CuScO2, doped with 10^20.7 cm⁻³ Mg, grown at 1100 °C with anion share 0.75 and copper share 1 by HSE06 defect energies in mass-action equilibrium (remark: in holes, at the solubility limit) => base-10 logarithm of the doping limit per cm³ 19.34